DFT results

Si(001)-(2×1)-H surface, reaction Si2H6(g) + H* → Si2H5* + H2(g) (exchange with a surface group; the molecule's Si atom gives one of its own H atoms to the leaving group, and takes the surface's) at a surface Ge atom next to Si, slab model with a 2.36 nm² lateral cell | rev-vdW-DF2//r2SCAN+rVV10 (remark: not checked against measurements) | activation barrier (from the adsorbed state) 2.09 eV | transition-state energy (relative to the separated reactants) 1.74 eV | reverse barrier (from the adsorbed products) 2.27 eV | overall barrier (largest rise from any state to a later one, desorption included) 2.09 eV
monoclinic P21/c Hf₀.₅Zr₀.₅O₂ with 6.25% cation-site Sc doping and 1.56% of O sites vacant for charge compensation, lattice-matched to the polar phase's (111) plane under +3% biaxial strain, own minimum-energy orientation, cation disorder from a single Hf₁₅Zr₁₅Sc₂O₆₃ SQS | r2SCAN (remark: not checked against measurements) | energy relative to the polar Pca21 film -48.2 meV per formula unit
V_O defect in the interface region of a-SiO₂ on a-InGaZnO₄, interface model 2, site in the amorphous SiO₂ film, 5.7 Å off interface 2, CN = 2 (Si) | HSE06 (remark: one site in one model) | net spin moment (charge state +1) 1 μB | shortest distance across the vacancy, Si-Si (charge state +1) 4.18 Å | largest Hirshfeld spin of one atom, on Si (charge state +1) 0.70 μB
clean AlN(101̄0), etch step *NH2 + *NH → *N + NH3(g) (NH3 forming from NH2 and a neighbouring NH; once the site has reacted with 3 HCl), periodic surface cell, 0.93 nm² in area | RPBE//r2SCAN+rVV10 (remark: not checked against measurements; a better way to the gas may need less; the initial surface may have a lower form) | overall barrier (largest rise from any state to a later one, desorption included) 3.34 eV